Calculated properties

Formula  Symmetry  Case  Theory  Remark  Result
Ge$_{2}$SiC  Cm  +4.5% [001] uniaxial strain, lateral dimensions fixed  DFT (r2SCAN)  -  average distance from each atom to its closest neighbor 2.100 angstrom; minimum distance from Si to its nearest neighbors 1.944 angstrom; largest Si–ligand distance in the first coordination shell 2.525 angstrom
GaB3As2Sb2  P3m1  at 12 GPa  DFT-PBEsol  -  (V − V$_{0}$)/V$_{0}$ -9.483 %
ordered Sn$_{0.25}$Ge$_{0.125}$Si$_{0.625}$  R3m  (100)-plane biaxial strain: +1%  GFN1-xTB (tight binding)  -  E$_{strain}$ 1.779 meV atom⁻¹; average in-plane normal stress (+ tensile, − compressive) 1.207 GPa
SnMgO2  P4mm  -  optB88-vdW  -  computed VBM–CBM gap 1.6 eV
CuZr$_{2}$  I4/mcm  -  DFT-PBE  -  near-Fermi-level density of states (DOS, window half-width ≈ 0.2 eV) 1.268 states/eV per atom
ZrSc$_{2}$MgO$_{6}$  P2$_{1}$/c  -  DFT-PBEsol  -  computed VBM–CBM gap 3.8 eV
Hf$_{3}$SnSe$_{2}$Te$_{6}$  P3m1  -  rev-vdW-DF2  -  enthalpy of formation -0.6 eV/atom
Sn$_{2}$HfBa$_{3}$O$_{9}$  P4/mmm  3 GPa  DFT-PBEsol  -  directionally averaged hole effective mass (harmonic mean) 1.504 m₀
MoWS$_{2}$Te$_{2}$  P$\bar{6}$m2  -  DFT (LDA)  doubtful  elastic stiffness c44 22.99 GPa; VRH Poisson's ratio 0.189
BaLaGaO4  I4mm  -  GW (G₀W₀@PBE)  -  computed VBM–CBM gap 4.9 eV
V2WTi  Fm-3m  -  DFT-PBEsol  -  volume per atom 14 Å^3/atom
SbFeO$_{3}$  R3c  -  MACE-MPA-0 (machine-learned potential)  -  frequency of the lowest Γ-point optical mode (negative values denote imaginary frequencies) 40.77 cm⁻¹
NiCo$_{3}$Si$_{8}$  I4/mmm  biaxially strained by +2.25% in the (001) plane, cell otherwise fixed  GFN1-xTB (tight binding)  -  E$_{strain}$ 12.67 meV atom⁻¹; average in-plane normal stress (+ tensile, − compressive) 5.967 GPa
Zn$_{4}$SSe$_{2}$Te  Fmm2  -  Stillinger-Weber (force field)  -  relative energy vs. I$\bar{4}$ ordering -4.393 meV atom⁻¹
MgBaOS  R3m  -  HSE06@PBE  -  computed VBM–CBM gap 3.7 eV
Zn2SeTe  R3m  +1% uniaxial strain along [0001]  DFT-PBEsol  without LO-TO splitting  ω$_{max}$(Γ) 208 cm⁻¹
Ba2ZrSnO6  P4/mmm  +0.5% biaxial strain in the (001) plane  DFT-PBEsol  -  lattice constant a 4.195 angstrom; c lattice constant 8.255 angstrom; ρ 6.635 g cm⁻³; average distance from each atom to its closest neighbor 2.246 angstrom; minimum distance from Sn to its nearest neighbors 2.046 angstrom; largest Sn–ligand distance in the first coordination shell 2.098 angstrom
TaLa$_{2}$AsO$_{8}$  Cm  (001)-plane biaxial strain: -1%  DFT-PBEsol  -  volume per atom 13 Å^3/atom
VTiO$_{4}$  Imm2  -  RPBE  -  magnetic moment 0.2 Bohr magnetons per atom
Ga$_{2}$PdPt  P4/mmm  -  AM05  -  frequency of the lowest Γ-point optical mode (negative values denote imaginary frequencies) 58.28 cm⁻¹
Mn2AuGa  P4/mmm  -  DFT-PBEsol  -  magnetic moment 0.0 Bohr magnetons per atom
ordered In0.5Al0.25Ga0.25Sb0.75As0.25  Cm  -  DFT (r2SCAN)  -  computed minimum direct band gap 0.396 eV
Al$_{2}$Ga$_{3}$InN$_{6}$  P$\bar{4}$m2  (110)-plane biaxial strain: -0.75%  HSE06@PBE  -  computed minimum direct band gap 2.514 eV
AgCo  Fdd2  -  EAM (force field)  -  bulk modulus B$_{0}$ 142 GPa